The vacancy-zirconium pair (V_O–Zr_Hf) in monoclinic hafnium dioxide in P2_1/c, monoclinic (charge -1, spin 1/2, on the O site with 4 Hf at a mean 2.20 Å, about C1 symmetry, nucleus: Hf with 7 O at 2.05 to 2.26 Å, 3.41 Å from the atom with the most spin) was studied in HSE06 (remark: hardly checked against measurements for such a metal; the orbital term is left out, and may be large; the isotropic part lacks core polarization), where its ¹⁷⁷Hf isotropic hyperfine parameter a_iso equals 7.76 MHz and its ¹⁷⁷Hf anisotropic hyperfine parameter b (A∥ = a + 2b) equals -0.19 MHz.